First-principles data

With hybrid DFT (HSE06), we obtain for cubic Ca6InO8 (space group Fm-3m) (remark: doubtful: the average over energy may be far from the value at the Fermi level itself, and can even change the other way) an electronic density of states near the Fermi level (within about 0.4 eV) of 0.346 states/eV per atom.
Calculations on the (001) surface of CuGaOS (space group P21/c) (14.7 Å film) with HSEsol (remark: doubtful: it includes the strain energy of another functional's geometry) yield a γ_surf of 0.72 J m-2.
With SevenNet-0 (machine-learned potential), we obtain for cubic PbSO (space group P2_13) a cell volume per atom of 18.5 Å3/atom.
With HSEsol, we obtain for V6IrGa (space group Pm-3) an electronic density of states near the Fermi level (within about 0.4 eV) of 0.644 states/eV per atom.
With DFT (PBEsol), we obtain for orthorhombic AgCu(001) surface (space group Cmmm) (12.4 Å film) a γ_surf of 1.44 J m-2.
Calculations on a neutral In vacancy (V_In) in hexagonal Hf6PdIn2 (space group P-62m) (27-atom cell, from the pure elements) with hybrid DFT (HSE06) (remark: doubtful: it includes the strain energy of another functional's geometry) yield an E_f of 2.65 eV.
With WC, we obtain for the (110) surface of TaMn2Ge (space group Fm-3m) (8.3 Å film) an electronic density of states near the Fermi level (within about 0.2 eV) of 0.881 states/eV per atom, a DOS spin polarization near EF of -8.05 % and a maximum spin magnetic moment on a single atom of 3.098 Bohr magnetons.
Calculations on tetragonal AgSnBi(100) surface (space group I4mm) (5.0 Å film) with DFT (PBEsol) yield an average nearest-neighbor distance ⟨dNN⟩ of 2.918 angstrom, an extent of the slab's atomic coordinates along the surface normal of 3.124 angstrom and a minimum atomic pair distance r_min of 2.818 angstrom.
With PET-OMat-S (machine-learned potential), we obtain for neutral H in an interstitial position (H_i) in cubic Fe15Pd (space group Pm-3m) (32-atom cell, Fe-rich) an E_f of 0.15 eV.
Calculations on orthorhombic perovskite calcium iridate(001) surface (5.3 Å film) with DFT (r2SCAN) yield an average nearest-neighbor distance ⟨dNN⟩ of 2.025 angstrom, an extent of the slab's atomic coordinates along the surface normal of 4.714 angstrom and a minimum atomic pair distance r_min of 1.883 angstrom.
Calculations on the (100) surface of Sr2OPo (space group P4/nmm) (9.6 Å film) with rev-vdW-DF2 (remark: doubtful: it includes the strain energy of another functional's geometry) yield a γ_surf of 0.70 J m-2.
Calculations on neutral interstitial Te (Te_i) in monoclinic TeSe2 (space group C2) (24-atom cell, Te-rich) with PET-OMat-S+D3(BJ) (machine-learned potential) yield an E_f of 2.03 eV.